Computed values

YAG (yttrium aluminium garnet) (space group Ia-3d), Ca replacing Al (CaAl), site 16a, first coordination shell 6 × O, average site–O distance 1.92 Å / r2SCAN meta-GGA / Bader charge on Ca for defect charge state q = +1: 1.55 e / Bader charge on Ca for defect charge state q = -1: 1.53 e
monoclinic HfO2 (space group P21/c), interstitial B, in the growth that favours it most, with chemical potentials relative to the elements of -0.17 eV for B / r2SCAN with HSE06 band edges (remark: a lower state may be missing; not checked against measurements) / E_f(q = -2, EF = E_VBM): 14.14 eV